{"formula": "zinc tin trioxide (ZnSnO3)", "sg": "R3m", "case": "+1.2% biaxial strain in the (0001) plane", "xc": "rev-vdW-DF2", "lowest optical phonon at the zone centre (negative if imaginary) [cm⁻¹]": 117.2}
{"formula": "MgSc2C2", "sg": "P-6m2", "case": "-1% biaxial strain in the (0001) plane", "xc": "GGA-PBE", "lowest optical phonon at the zone centre (negative if imaginary) [cm⁻¹]": 103.3}
{"formula": "ordered Ta1.5Nb0.5O5", "sg": "Amm2", "case": "at 1.5 GPa", "xc": "PET-MAD-S 1.6 (machine-learned potential)", "lowest optical phonon at the zone centre (negative if imaginary) [cm⁻¹]": 21.15}
{"formula": "CdHgPCl", "sg": "Pmm2", "case": "+1.2% biaxial strain in the (010) plane", "xc": "PBE+D3(BJ)", "lowest optical phonon at the zone centre (negative if imaginary) [cm⁻¹]": 51.27}